Calculated properties

PET-MAD-S 1.6 (machine-learned potential) gives ordered Sc2Zn3Si0.5Ge0.5 (No. 42) (remark: doubtful: the cell and its end members may not have kept one structure) a formation energy referenced to the Fmmm phases of Sc2Zn3Si and Sc2Zn3Ge of 0.118 meV atom⁻¹.